Ta₂W [C2/m, monoclinic], point defect Mo_W, substitution level 1/12
functional: r2SCAN
N(E) within ~0.4 eV of EF: 0.921 states/eV per atom

Ca₃Cu₂Zn₂Sb₄ [P3̄m1, trigonal]
functional: HSE03
N(E) within ~0.4 eV of EF: 0.042 states/eV per atom